harmonic transition-state theory on RPBE//rev-vdW-DF2 gives RhCl(CO)₂* → RhCl(CO)* + CO* on Rh(111) precovered with 11.9 Al atoms/nm² (surface cell area 1.01 nm²) (remark: the search may have missed a lower arrangement of the layer; may be too fast, as any rise to the separated fragments isn't counted) a common logarithm of the reaction probability per molecule striking the surface from the gas at 300 °C of 0.0. harmonic transition-state theory on rev-vdW-DF2 gives the conversion of adsorbed Ir(acac)(CO)₂ into Ir(CH₃C(O)CC(CH₃)O)(CO)₂* and H* on Ir(211) pre-covered with 7.7 CO species nm⁻² (1.82 nm² cell, acac: acetylacetonate) (remark: this method missed its lab check on clean surfaces' barriers; the barrier may be far too high, as the path may not begin at the reactant's lowest pose; may be too fast, as any rise to the separated fragments isn't counted) a log10 γ (reaction probability per gas-phase collision with the surface, no blocking by the layer, 300 °C) of 0.0.